r2SCAN+rVV10 run on monolayer PtS2 on a polar monolayer of α-In2Se3-type Al2Te3, 2×2 on √3×√3 cells, rotated by 30°, the polar layer strained to fit, the polar layer's dipole away from PtS2, which lies on its sixfold side (remark: not checked against measurements) finished: interlayer BE = 13.87 meV/Å^2, d_int (distance between the layers' facing atomic planes) = 3.550 Å, electrostatic potential difference (top vacuum minus bottom vacuum) = -1.595 V, sheet density of electrons donated to PtS2 by the polar layer = 4.79 ×10¹² cm⁻²
TASK on r2SCAN geometries run on Be-doped AlAs (F-43m, 3.4×10²⁰ cm⁻³, 1.56% of Al sites substituted), periodic dopants in the neutral charge state, lattice vectors of the r2SCAN-relaxed undoped host, spin-orbit effects omitted (remark: the same calculation in HSE06 missed its lab check) finished: calculated ΔE_g (undoped host, same hole density, jellium background) = 0.014 eV, optical mass m_opt with the acceptors replaced by host atoms and jellium at the same hole count = 0.540 m₀, unscreened intraband plasma energy ħω_p of the undoped host cell charged with an equal number of holes in jellium = 0.934 eV
r2SCAN run on amorphous indium zinc oxide with an atomic In:Zn ratio of 1:5, Zn atom (bonded to 4 O at 1.93 to 2.07 Å), non-defective cell, melt-quench realization 5 (remark: such values missed their lab check; a learned potential made the glass) finished: nuclear quadrupole coupling constant C_Q of ⁶⁷Zn = -19.5 MHz, EFG tensor asymmetry = 0.41
r2SCAN ΔSCF run on amorphous In-Ga oxide (In:Ga = 1:5), Ga atom (neighbours O at 1.82, 1.86, 1.87 and 1.93 Å; nearest metal Ga at 2.88 Å; 2.46 Å from the defect) at interstitial H (charge +1; as a hydroxyl; nearest metals Ga at 2.5 Å, In at 2.6 Å, Ga at 2.6 Å, Ga at 2.7 Å and In at 2.8 Å) (remark: not checked against measurements; a learned potential made the glass; without the cell's charged background, about 0.2 eV higher per unit of positive charge) finished: gallium 2p core-level binding energy minus its mean value in the film without defects = 0.86 eV
r2SCAN run on In at the Σ11 (113) symmetric tilt grain boundary about [1-10] in bcc Mo, Mo substitutional site, 2.3 Å off the boundary plane, 1 solute/0.99 nm² (remark: this method missed its lab check) finished: impurity segregation energy with respect to the substitutional position in bulk Mo (negative = attractive) = -0.43 eV
LDA run on SrZrO3 (perovskite, 8 f.u.) with 1 Al-for-Zr and 1 Ta-for-Zr substitutions, lowest-energy arrangement among those sampled, no residual stress, space group P-1, pseudocubic axes a ≤ b ≤ c, single domain, 0 K, constant-strain conditions (remark: not checked against measurements) finished: dielectric constant along c between fields of ±1 MV/cm = 48.5, field-induced polarization at 1 MV/cm along the c axis = 4.20 μC cm⁻², charged energy density for a c-axis field of 1 MV/cm = 2.09 J/cm³
PBEsol on HSE06 geometries run on GaAs (gallium arsenide), substitutional sulfur on the arsenic site complexed with a vacant gallium site (S_As–Va_Ga), charge -1, spin 1/2, about Cs symmetry, nucleus: Ga with 4 As at 2.43 to 2.48 Å, 2.43 Å from the atom with the most spin, mean of 2 alike (remark: rough, as it's sensitive to the k-mesh; the isotropic part lacks core polarization) finished: ⁶⁹Ga isotropic hyperfine coupling = -9.63 MHz, Ga-69 dipolar hyperfine constant A_dip (A∥ = A_iso + 2A_dip) = 1.82 MHz
optB88-vdW//rev-vdW-DF2 run on reaction Ir(cyclo[CCHCHCHCH])* → Ir* + cyclo[CCHCHCHCH]* on Si-terminated IrSi(011) (axes b < a < c) precovered with 15.3 Si per nm², 1.57 nm² of surface per periodic cell (remark: the same calculation in rev-vdW-DF2 missed its lab check on clean surfaces' barriers; the surface itself rearranges; an adsorbed state may be short-lived; the saddle has no imaginary mode on a rigid slab; the layer is metastable) finished: reverse barrier height, E_b,rev, from products at infinite separation on the surface = 1.60 eV
RPBE-D3(0) on r2SCAN+rVV10 geometries run on one O2 molecule on free-standing graphene with a V_2 defect whose 4 edge carbons are exchanged for O (remark: r2SCAN+rVV10 missed its lab check on the few such cases measured) finished: physisorption energy (negative if bound) = -0.131 eV
transition-state theory on HSE06-D3(BJ) on r2SCAN+rVV10 geometries run on isolated silicon atom on freestanding graphene with a one-ring, six-atom nanopore whose 6 rim carbons are replaced by oxygen (remark: not checked against measurements; bonds of the sheet break open; assumes that the spin changes freely; rough, by a factor of ten or more; no tunnelling) finished: log_10[k(25 °C)/s⁻¹] for crossing the sheet-penetration barrier from the site where it lands = -34.8, log_10[k(400 °C)/s⁻¹] for crossing the sheet-penetration barrier from the site where it lands = -8.1
DD-PBE0 on HSE06 geometries run on monoclinic zirconia, substitutional chlorine on the oxygen site complexed with substitutional yttrium on the zirconium site (Cl_O–Y_Zr), charge -1, spin 1/2, on the O site with 3 Zr at a mean 2.09 Å, about C1 symmetry, nucleus: Zr with 7 O at 2.06 to 2.29 Å, 3.11 Å from the atom with the most spin (remark: hardly checked against measurements for such a metal; much of the isotropic part may be the PAW potential's error; the isotropic part is numerically unsure by about 3 MHz; the orbital term is left out, and may be large; the isotropic part lacks core polarization) finished: ⁹¹Zr Fermi contact term A_iso = 31.5 MHz
r2SCAN+rVV10 on r2SCAN geometries run on an extra Mo atom in amorphous Ta3N5, charge +6, Fermi level at mid-gap, mean over cells' lowest sites (remark: not checked against measurements; a learned potential made the glass) finished: formation energy in the Mo-rich limit (bulk Mo reference) = -2.89 eV, incorporation energy relative to an isolated Mo atom = -8.87 eV
HSE06 run on h-BN in P63/mmc, O on N's site next to O on N's site, at the measured lattice, charge +1, spin 1/2, about Cs symmetry, nucleus: N with 3 B at 1.44 Å, 3.11 Å from the atom with the most spin finished: ¹⁴N Fermi contact hyperfine constant = 9.39 MHz, dipolar hyperfine coupling T of ¹⁴N (A∥ = A_iso + 2T) = 1.93 MHz, e²Qq/h (¹⁴N) = -0.15 MHz, asymmetry parameter of the electric-field-gradient (EFG) tensor = 0.08, site spin magnetisation (Voronoi-cell integration) = 0.045 electrons, s-orbital spin population in the atom's PAW sphere = 0.003 electrons
HISS run on wurtzite ZnO in P63mc, Ru on Zn's site, net spin 5 μB at charge +1 and 4 μB at charge 0 (remark: this method missed its lab check) finished: (+/0) charge transition level above the VBM = 2.54 eV, (+/0) charge transition level below the CBM = 0.92 eV
ωB97X-D3(BJ) run on gaseous Mo((CH3)3CN)2(HCOO)Cl finished: electric dipole magnitude = 4.57 D
HSE06 on r2SCAN geometries run on In-Ga-Zn oxide (amorphous, 1:1:2 metal atomic ratio), In atom (bonded to 6 O at 2.07 to 2.44 Å), non-defective cell, melt-quench realization 7 (remark: such values missed their lab check, which had only other elements; a learned potential made the glass) finished: C_Q(¹¹⁵In) = 258 MHz